Calculated properties

At the MACE-MPA-0+D3(BJ) (machine-learned potential) level, HgAl₂SiO₆ (space group P3̄m1) shows a formation energy from the elements of -2.18 eV/atom.
According to GGA-PBEsol, SnCdF4 (space group R-3m) has an electron band mass of 0.54 m_0.